Computed values

Formula  Space group  Case  Functional  Remark  Result  lab value
trigonal ordered K0.5Na0.5Cl  P-3m1  -0.75% equibiaxial strain in (0001)  LDA  -  hole conductivity effective mass (directional harmonic mean) 1.188 mₑ; strain energy per atom 0.651 meV atom⁻¹; mean in-plane stress (negative in compression) -0.373 GPa  -
ilmenite-type magnesium metagermanate  -  uniaxially strained by +0.75% along [11-20]  rigid-ion Morse (force field)  -  strain energy per atom 0.522 meV atom⁻¹; uniaxial stress (tension positive) 2.251 GPa  -
monoclinic TaW3Mo3  Cm  +1% equibiaxial strain in (001)  PBE  -  lattice parameter a 18.53 Å; unit-cell parameter b 4.545 Å; unit-cell edge length c 2.742 Å; D_calc 14.75 g/cm³; mean nearest-neighbour (NN) spacing 2.740 Å; shortest bond length from Mo to its first coordination sphere 2.736 Å  -
rhombohedral PtTe  R-3m  -  PBE+D3(BJ)  -  DOS near EF (about ±0.2 eV) 0.477 states/eV per atom; average Fermi velocity 8.262 10⁵ m/s  -
ZB indium monoarsenide  -  under +4.5% shear between [001] and [110]  PBE0  doubtful: the step to a band edge, which was taken from another method's bands, may not hold here  calculated min. direct gap 0.610 eV  unstrained InAs (F-43m): band gap = 0.35 eV (298 K)
orthorhombic ZrWMo  Imma  -  EAM (force field)  -  average volume per atom 18 Å³ per atom  -
tetragonal Ti2Ag  I4/mmm  -1% equibiaxial strain in (001)  rev-vdW-DF2  -  DOS near EF (about ±0.2 eV) 0.807 states/eV per atom; average Fermi velocity 3.084 10⁵ m/s  -
cubic LaCu  Pm-3m  lattice fixed to that of LaAg  LDA  -  DOS near EF (about ±0.2 eV) 1.054 states/eV per atom; average Fermi velocity 4.439 10⁵ m/s  -
orthorhombic RbVOF4  Pnma  -  r²SCAN  -  net magnetization 0.0 μB/atom  -
trigonal ordered Sn0.125Ge0.875  P3m1  -  PET-MAD-S 1.6 (machine-learned potential)  -  elastic constant C44 28.59 GPa  -
cubic caesium auride  Pm-3m  uniaxially strained by -0.75% along [111]  PBEsol  -  electron band mass 0.19 mₑ  -
Sr2MnReO6  Fm-3m  -  MACE-MPA-0 (machine-learned potential)  -  average volume per atom 13 Å³ per atom  -
rhombohedral YAgSeTe  R3m  -  RPBE  -  calculated min. direct gap 1.776 eV  -
tetragonal K2NaCl3  I4/mmm  -3% (001) biaxial strain, out-of-plane dimension fixed  r²SCAN  -  hole conductivity effective mass (directional harmonic mean) 1.820 mₑ  -
Ga2AlP2As  P3m1  -2% uniaxial strain along [1-100]  PBEsol  -  strain energy per atom 3.371 meV atom⁻¹; uniaxial stress (tension positive) -2.499 GPa  -
trigonal Cu2GaAl2  P3m1  -  MACE-MPA-0 (machine-learned potential)  -  elastic constant C44 35.91 GPa  -